Calculated properties

Formula	Symmetry	Case	Theory	Remark	Result
SrSnAs	No. 129	-	r2SCAN+rVV10	-	density 5.23 g/cm³; energy above competing phases -9 meV/atom; cohesive energy 3.73 eV/atom; states at Fermi level 0.29 per eV per atom
TiVC2	No. 129	-	DFT (r2SCAN)	-	density 5.37 g/cm³; energy above competing phases 51 meV/atom; cohesive energy 6.89 eV/atom; states at Fermi level 0.43 per eV per atom
RhZnP	Pnma	(111) surface	DFT (r2SCAN)	-	surface energy 0.78 J/m2
CsRbSc4Hf6N12	P2/m	-	DFT-PBEsol	-	magnetic moment 0.00 μB/atom
CsLa2Ni4As4O2	No. 139	-	a learned potential, on slabs that it relaxed and DFT didn't	-	mean surface energy of the equilibrium shape, from slabs that a learned potential relaxed and DFT didn't 0.70 J/m²; share of the equilibrium shape on its main form of face, from slabs that a learned potential relaxed and DFT didn't 36 %; flatness of the equilibrium shape, from slabs that a learned potential relaxed and DFT didn't 2.16; elongation of the equilibrium shape, from slabs that a learned potential relaxed and DFT didn't 1; sphericity of the equilibrium shape, from slabs that a learned potential relaxed and DFT didn't 0.84
WCo7	No. 187	-	DFT (r2SCAN)	-	magnetic moment 1.10 μB/atom
PbZn(BO3)2	No. 148	-	r2SCAN+rVV10	-	density 6.42 g/cm³; energy above competing phases 14 meV/atom; cohesive energy 5.43 eV/atom
Zr3Ni3InSb2	Imm2	-	DFT (LDA)	-	magnetic moment 0.00 μB/atom
zirconium dichloride	No. 2	-	r2SCAN+rVV10	-	bulk modulus 33 GPa
Sr16AgZr7O32	P-1	-	r2SCAN0	-	volume 15.1 Å³/atom
SrLa2Y2Al2SiO12(100) surface	No. 142	-	DFT (r2SCAN)	may be polar	surface energy 1.51 J/m2
Ni2BeSi(110) surface	No. 225	non-spin-polarized	DFT (r2SCAN)	-	surface energy 1.76 J/m2
NaMg7Hg23BS32	No. 8	-	HSEsol	-	theoretical band gap 1.31 eV
La2SnO(22-1) surface	No. 15	-	DFT (r2SCAN)	-	surface energy 0.67 J/m2
Zn3Ta4O13(001) surface	No. 2	-	DFT (r2SCAN)	-	surface energy 1.07 J/m2
Ni2Ga2Al(02-21) surface	No. 164	non-spin-polarized	DFT-PBEsol	-	work function 4.32 eV
BeGeSi29N40	No. 1	-	DFT (r2SCAN)	-	shear modulus 133 GPa; Young's modulus 339 GPa
thorium pyrophosphate	No. 63	-	DFT (r2SCAN)	-	volume 18.1 Å³/atom
germanium monoselenide	No. 40	-	G0W0 from r2SCAN (with r2SCAN's spin-orbit coupling added)	-	theoretical least direct gap by G0W0 with spin-orbit coupling 1.66 eV; theoretical excess of the least direct gap over the band gap by G0W0 with spin-orbit coupling 0.79 eV
Ba2Bi2O5	No. 14	-	hybrid DFT (HSE06)	-	theoretical band gap 2.93 eV
zinc uranate	No. 14	-	DFT (r2SCAN)	-	shear modulus 45 GPa; Young's modulus 121 GPa
Ba6Mg19Al4	No. 160	-	DFT (r2SCAN)	-	bulk modulus 30 GPa
Ag5InGa24Se40	No. 1	-	r2SCAN+rVV10	-	theoretical band gap 1.16 eV
CuZn2AlTe4	No. 121	-	hybrid DFT (HSE06)	-	theoretical band gap 2.19 eV